Simulation summary

compound  space group  system  method  remark  result
Ti–Hf pair (neutral atoms, isolated)  -  energies in the center-of-mass system, collision at zero impact parameter, lowest state found  scalar-relativistic CCSD(T)  not checked against measurements; lacks spin-orbit coupling, which matters here  r_min(E = 10 eV) 1.506 angstrom; r_min(E = 30 eV) 1.305 angstrom
the aqueous cleavage of the Ge-Ge bond of GeH2(GeH3)-GeH3 (a cluster model of germanium) by HF  -  1 further explicit water, etchant at 1 mol/L, direct path with no adduct  ωB97M-V/SMD//B3LYP-D4  this method missed its lab check  Gibbs energy change ΔG for forming the prereaction complex from the separated reactants at 25 °C 24.8 kJ mol⁻¹; Gibbs energy of the transition state relative to the separated reactants (Ge-F forming, Ge-Ge breaking and H transfer, 25 °C) 201.1 kJ mol⁻¹; ΔGPC relative to isolated reactants (T = 25 °C) 23.3 kJ mol⁻¹
Ru(0001), with a quarter layer of O in hcp hollows (2×2)  -  surface Ru atom (bonded to 9 Ru, and to F of the adsorbate; 1.2 Å below the adsorbate-free surface's top heavy atom; one of 2 alike) beside intact adsorbed TiF4, coverage 0.99 per nm²  r2SCAN ΔSCF on r2SCAN+rVV10 geometries  its lab check passed, but had no case like this; a bond of the surface opens  Ru 3d5/2 BE (vs. EF, one-point calibration to experiment) 279.77 eV; ruthenium 3d5/2 core-electron binding energy shift (ΔCEBE) from the same level in the substrate -0.22 eV; initial-state term of ΔEB(Ru 3d5/2) relative to the substrate line -0.16 eV; relaxation contribution to the Ru 3d5/2 chemical shift with respect to the substrate peak -0.06 eV
aminated monoclinic HfO2(001), with 3.8 bridging NH2 and 3.8 bridging OH per nm²  -  O atom (bonded to H and C, and to Hf of the surface; accepting an H bond from N, donating an H bond to O) of intact adsorbed iPrOH, coverage 0.95 per nm²  r2SCAN ΔSCF on r2SCAN+rVV10 geometries  not checked against measurements; the surface is metastable, as it has a lower form  ΔEB O 1s vs. gas-phase iPrOH O bonded to H and C -0.79 eV; initial-state part of the O 1s shift (relative to O bonded to H and C in gaseous iPrOH) 1.12 eV; final-state (screening) part of the O 1s shift (relative to O bonded to H and C in gaseous iPrOH) -1.91 eV
InGaZnO₄ in the amorphous state  -  O atom (bonded to 3 Ga; 3.34 Å from the defect) at interstitial H (charge -1; as a hydroxyl; nearest metals Ga at 2.6 Å, Ga at 2.7 Å, In at 2.9 Å, Ga at 3.0 Å and Ga at 3.4 Å)  r²SCAN  such values missed their lab check; a learned potential made the glass; metals trap two of the electrons, and in HSE06 such forms are almost never as stable as charge +1; includes a lasting rearrangement of the glass  C_Q (e²qQ/h) of ¹⁷O 5.46 MHz; quadrupole asymmetry parameter η 0.27
otherwise H-terminated Si(110)  -  band of the antisymmetric deformation of SiH3 bonded to Si (mixed with the antisymmetric deformation of SiH3 bonded to Ge; 2 modes per cell) at the reacting site after the step Si2H6(g) → SiH3* + SiH3* (at two bonded surface atoms (bare Si and bare Ge)), computational cell 1.3 nm² in area  r2SCAN+rVV10  not checked against measurements; the product may have lower forms  IR band intensity per simulation cell (electric field along the surface normal) 0.4 km/mol
hexagonal GaN  -  nearest-neighbor Sc_Ga–Li_Ga pair, charge 0, spin 1, about Cs symmetry, nucleus: Li with 4 N at 1.93 to 2.22 Å, part of the defect, 2.22 Å from the atom with the most spin  HSE  -  A(⁷Li) principal value (smallest in magnitude) -1.74 MHz; A(⁷Li) principal value (middle in magnitude) -3.86 MHz; A(⁷Li) principal value (largest in magnitude) -7.58 MHz
RuCl2(CO)3 adsorbed on Al-terminated RuAl(100) precovered with 3.7 Cl per nm²  -  1.07 nm² cell  RPBE//rev-vdW-DF2  the same calculation in rev-vdW-DF2 missed its lab check on clean surfaces; the search may have missed a lower arrangement of the layer  adsorption energy E_ads (negative = bound) -2.25 eV
first intermediate on the reaction path for Si–Ge cleavage by HF₂⁻(aq) in SiGe modeled as the Si(GeH₃)(OH)F-GeH₃ cluster  -  3 further explicit waters, etchant at 1 mol/L, associative path; at this point: adduct  B3LYP-D4/C-PCM  -  Si-Ge bond distance (bond to the leaving group) 2.403 angstrom
Sc-Al compound ScAl  Pm3̄m  Be diffusion by exchange with a vacancy, on the Al sublattice, in a pair with one Al vacancy  RPBE on r2SCAN geometries  not checked against measurements  vacancy–solute binding energy, positive for attraction -0.05 eV
a shorted capacitor of polar (Pca21) HfO2 (001) between W(110) electrodes  -  8 cation planes thick, bcc W strained to fit the film, abrupt single-domain model, polarization counted from cubic fluorite, with 1/2 H added for each outermost cation at its top interface  TASK on r2SCAN+rVV10 geometries  not checked against measurements; such voltages were far off in lab checks, mostly with the wrong sign  built-in voltage (ΦBn,top − ΦBn,bottom)/q at D = 0 0.01 V
β-Si₃N₄(0001) surface with 6.0 NH₂/nm² and 6.0 NH/nm²  -  reaction Al-N-H* + AlMe3 → Al-N-AlMe2* + CH4 (next cycle's ligand exchange; following N-H* + AlMe3 → N-AlMe2* + CH4 and then N-AlMe2* + NH3 → N-AlMe(NH2)* + CH4 and then N-AlMe(NH2)* + NH3 → N-Al(NH2)2* + CH4; the grafted Al is bonded to one N and two NH2 of the surface), simulation box cross-sectional area: 1.50 nm2  transition-state theory on r2SCAN+rVV10  this method missed its lab check on barriers; other bonds change too  log10(r/s⁻¹) per free site from the gas at 1 Torr and 400 °C 4.3; log10 surface reaction rate constant (s⁻¹, from the adsorbed state, 100 °C) -1.6; log10 surface reaction rate constant (s⁻¹, from the adsorbed state, 200 °C) 1.4; log10 surface reaction rate constant (s⁻¹, from the adsorbed state, 300 °C) 3.4; log10 surface reaction rate constant (s⁻¹, from the adsorbed state, 400 °C) 4.7